{"compound": "Sn(BF₄)₂", "space_group": "C2/m, #12", "method": "r2SCAN+rVV10 shifted to the HSE06 gap", "direct absorption edge (α = 1 μm⁻¹) [eV]": 6.69, "computed absorption edge offset above E_g [eV]": 0.37, "direct absorption edge (α = 10 μm⁻¹) [eV]": 6.80, "optical absorption coefficient for vertical transitions at a wavelength of 589 nm [per μm]": 0.00, "ideal solar cell efficiency for a 0.5 μm thick absorber with direct absorption only [%]": 0.0}